DFT results

* Ta4N5 [I4/m]: PBE+rVV10L mean density of states in a window of roughly ±0.4 eV centred on E$_F$ 0.198 states/eV per atom